Ti2CuAl8 (P4/mmm, no. 123)
functional: SCAN
remark: doubtful: it includes the strain energy of another functional's geometry
E_f: -0.32 eV/atom

VGeSb (I4mm, no. 107)
functional: r²SCAN
E_f: 0.06 eV/atom

Mg2TaIn (P4/mmm)
functional: r²SCAN
E_f: 0.15 eV/atom

RbMgAsCl6 (P312, no. 149)
functional: LDA
E_f: -1.56 eV/atom

BaZrTe3 (Cmmm, no. 65)
functional: HSE06
E_f: -1.31 eV/atom

La2YFeRu2Si6 (C2, no. 5)
functional: r²SCAN
E_f: -0.69 eV/atom

SrCaCl2Br2 (P-1, no. 2)
functional: SCAN
remark: doubtful: it includes the strain energy of another functional's geometry
E_f: -2.62 eV/atom

BaCuP (P6_3/mmc, no. 194)
functional: LDA
E_f: -0.79 eV/atom

ScTa2Ga4 (I4/mmm, no. 139)
functional: SCAN+rVV10
E_f: -0.47 eV/atom

CdZnGe2P4 (I-4, no. 82)
functional: HSE06
remark: doubtful: it includes the strain energy of another functional's geometry
E_f: -0.21 eV/atom

InGa5PBi5 (Pmm2, no. 25)
functional: r²SCAN
E_f: -0.04 eV/atom

GeO2 (C2/m, no. 12)
functional: HSE06
remark: doubtful: it includes the strain energy of another functional's geometry
E_f: -1.65 eV/atom
measured: GeO2 (phase not stated): formation enthalpy = -580 kJ/mol (298 K)

K2CdCl2Br2 (I4/mmm, no. 139)
functional: HSE06
E_f: -1.64 eV/atom

NbW3VC5 (P3m1, no. 156)
functional: WC
remark: doubtful: it includes the strain energy of another functional's geometry
E_f: -0.22 eV/atom

chalcopyrite AgGaSe2
functional: PET-MAD-S 1.6 (machine-learned potential)
E_f: -0.54 eV/atom
measured: formation enthalpy = -239.4 kJ/mol (298 K, EMF)

Ta3Nb3C4 (Amm2, no. 38)
functional: r²SCAN
E_f: -0.26 eV/atom

CaAgIn (I4/mmm, no. 139)
functional: HSE06
remark: doubtful: it includes the strain energy of another functional's geometry
E_f: -0.36 eV/atom

TaZnAl2 (I4/mmm, no. 139)
functional: AM05+SOC
remark: doubtful: it includes the strain energy of another functional's geometry
E_f: -0.19 eV/atom

NaAgF2 (P6_3/mmc, no. 194)
functional: PET-MAD-S 1.6 (machine-learned potential)
E_f: -2.08 eV/atom

In5GaP4As2 (P1, no. 1)
functional: OFR2
remark: doubtful: it includes the strain energy of another functional's geometry
E_f: -0.32 eV/atom

WTi2Si6 (C222, no. 21)
functional: HSE06
remark: doubtful: it includes the strain energy of another functional's geometry
E_f: -0.52 eV/atom

Ni2Cu2Al (I4/mmm, no. 139)
functional: r²SCAN
E_f: -0.26 eV/atom

BaSrAl4 (Imm2, no. 44)
functional: PET-OMat-S (machine-learned potential)
E_f: -0.25 eV/atom

Ti2MoVN4 (P3m1, no. 156)
functional: MACE-MPA-0 (machine-learned potential)
E_f: -1.11 eV/atom